{"compound": "SiO2", "space_group": "I4_1/amd", "method": "PBE", "remark": "doubtful: it includes the strain energy of another functional's geometry", "structural energy difference relative to the Pccn form [meV per atom]": 230.2}
{"compound": "LiMnF3", "space_group": "R-3c", "method": "MACE-MPA-0 (machine-learned potential)", "remark": "not the ground state", "structural energy difference relative to the Pccn form [meV per atom]": 10.07}